Computed values

- amorphous InGaZnO4 (a-InGaZnO4), O atom (bonded to 2 In and 1 Ga; 2.75 Å from the defect) at interstitial H (charge +1; as a hydroxyl; nearest metals In at 2.3 Å, Ga at 2.4 Å, In at 2.5 Å, Ga at 2.6 Å and Ga at 2.9 Å): HSE06 on r2SCAN geometries (remark: such values missed their lab check; a learned potential made the glass) ¹⁷O quadrupole coupling constant (C_Q) 5.61 MHz